SnNiCoSc(110) slab [F4̄3m] by BEEF-vdW, on RPBE's structures => ΔE_ads of H* (DFT, BEEF-vdW) -0.70 eV, CH₃ adsorption energy (BEEF-vdW) 0.32 eV, BEEF-vdW adsorption energy difference E_ads(H) − E_ads(CH₃) -1.02 eV
NiPt₂Ge(111) slab [Fmmm] by BEEF-vdW, on RPBE's structures => ΔE_ads of H* (DFT, BEEF-vdW) -0.36 eV, OOH adsorption energy (BEEF-vdW) 3.39 eV, BEEF-vdW adsorption energy difference E_ads(H) − E_ads(OOH) -3.75 eV
Pd₁₃Li₃(111) slab [Amm2] by BEEF-vdW, on RPBE's structures => ΔE_ads of H* (DFT, BEEF-vdW) -0.39 eV, ΔE_ads of S* (DFT, BEEF-vdW) -1.57 eV, hydrogen adsorption energy minus sulfur adsorption energy with the BEEF-vdW functional 1.18 eV
Ca4Au5Ge3 [Cm], (001) surface by BEEF-vdW, on RPBE's structures => ΔE_ads of H* (DFT, BEEF-vdW) 0.14 eV, OOH adsorption energy (BEEF-vdW) 1.99 eV, BEEF-vdW adsorption energy difference E_ads(H) − E_ads(OOH) -1.86 eV
Ti₆C₃N₂H(100) slab [C2/m] by BEEF-vdW, on RPBE's structures => ΔE_ads of H* (DFT, BEEF-vdW) -0.57 eV
IrMo₃Zr₂(112̄0) slab [P6₃/mmc] by BEEF-vdW, on RPBE's structures => ΔE_ads of H* (DFT, BEEF-vdW) -0.68 eV
ordered Hf₀.₂₅Zr₀.₇₅(404̄1) slab [P6/mmm], slab: large by BEEF-vdW, on RPBE's structures => ΔE_ads of H* (DFT, BEEF-vdW) -0.74 eV
RhNb₃(211) slab [Pm3̄n], slab: large by BEEF-vdW, on RPBE's structures => ΔE_ads of H* (DFT, BEEF-vdW) -0.90 eV
Mo₂VTi₂(001) slab [I4/mmm], slab: large by BEEF-vdW, on RPBE's structures => ΔE_ads of H* (DFT, BEEF-vdW) -0.63 eV
Ti₃ON(112̄3) slab [R3c] by BEEF-vdW, on RPBE's structures => ΔE_ads of H* (DFT, BEEF-vdW) -0.91 eV
Zr2Co2Pb [Cmmm], (010) surface by BEEF-vdW, on RPBE's structures => ΔE_ads of H* (DFT, BEEF-vdW) -0.83 eV
Pb₂Zr₆O(101) slab [P4/mnc] by BEEF-vdW, on RPBE's structures => ΔE_ads of H* (DFT, BEEF-vdW) -1.08 eV
PbZrY(001) slab [P4/nmm] by BEEF-vdW, on RPBE's structures => ΔE_ads of H* (DFT, BEEF-vdW) 0.14 eV
Ni₃B₂O₆(011) slab [Pnnm] by BEEF-vdW, on RPBE's structures => ΔE_ads of H* (DFT, BEEF-vdW) 0.23 eV
NiMg₂Sc(010) slab [Cmcm], slab: large by BEEF-vdW, on RPBE's structures => ΔE_ads of H* (DFT, BEEF-vdW) -0.68 eV, ΔE_ads of S* (DFT, BEEF-vdW) -3.27 eV, hydrogen adsorption energy minus sulfur adsorption energy with the BEEF-vdW functional 2.59 eV
BiHf₂(001) slab [I4/mmm], slab: large by BEEF-vdW, on RPBE's structures (remark: relaxed again to a volume 8% larger than its try's) => ΔE_ads of H* (DFT, BEEF-vdW) 0.07 eV, ΔE_ads of Cl* (DFT, BEEF-vdW) -2.05 eV, hydrogen adsorption energy minus chlorine adsorption energy with the BEEF-vdW functional 2.12 eV
AlCu₃Pt₄(114) slab [I4/mmm], slab: large by BEEF-vdW, on RPBE's structures => ΔE_ads of H* (DFT, BEEF-vdW) -0.30 eV, ΔE_ads of S* (DFT, BEEF-vdW) -1.32 eV, hydrogen adsorption energy minus sulfur adsorption energy with the BEEF-vdW functional 1.01 eV
NbZr₂Si₂(110) slab [P4/mbm], slab: large by BEEF-vdW, on RPBE's structures => ΔE_ads of H* (DFT, BEEF-vdW) -1.04 eV
Au6CdIn [Amm2], (100) surface, slab: large by BEEF-vdW, on RPBE's structures => ΔE_ads of H* (DFT, BEEF-vdW) 0.40 eV, ΔE_ads of O* (DFT, BEEF-vdW) 1.64 eV, hydrogen adsorption energy minus oxygen adsorption energy with the BEEF-vdW functional -1.24 eV
Cr3Si-type HgZr₃(100) slab, slab: large by BEEF-vdW, on RPBE's structures => ΔE_ads of H* (DFT, BEEF-vdW) -0.98 eV
TiGeTe4 [Cmc21], (010) surface by BEEF-vdW, on RPBE's structures => ΔE_ads of H* (DFT, BEEF-vdW) 0.94 eV
Ga₈Ni₃Ca₃(001) slab [Immm], slab: large by BEEF-vdW, on RPBE's structures => ΔE_ads of H* (DFT, BEEF-vdW) -0.19 eV, CO adsorption energy (BEEF-vdW) -0.58 eV, BEEF-vdW adsorption energy difference E_ads(H) − E_ads(CO) 0.39 eV
Pd₅Ti(010) slab [Cmmm] by BEEF-vdW, on RPBE's structures => ΔE_ads of H* (DFT, BEEF-vdW) -0.21 eV, CO adsorption energy (BEEF-vdW) -1.17 eV, BEEF-vdW adsorption energy difference E_ads(H) − E_ads(CO) 0.96 eV
Zr3Te [I-4], (110) surface by BEEF-vdW, on RPBE's structures => ΔE_ads of H* (DFT, BEEF-vdW) -0.75 eV